Calculated properties

* monoclinic Zn₂Ag₈Cu (space group C2/m): r²SCAN electron occupation of the 3d subshell per copper atom 9.8, centre of gravity of the occupied Cu 3d states with respect to the Fermi energy -2.37 eV, electron occupation of the 4d subshell per silver atom 9.9, centre of gravity of the occupied Ag 4d states with respect to the Fermi energy -4.99 eV, electron occupation of the 3d subshell per zinc atom 10, centre of gravity of the occupied Zn 3d states with respect to the Fermi energy -7.73 eV
* Ag2AlBS4 (space group I-4): r²SCAN average atomic basin volume of silver from Bader analysis 20.4 Å³, average atomic basin volume of aluminum from Bader analysis 5.3 Å³, average atomic basin volume of boron from Bader analysis 3.8 Å³, average atomic basin volume of sulfur from Bader analysis 24.8 Å³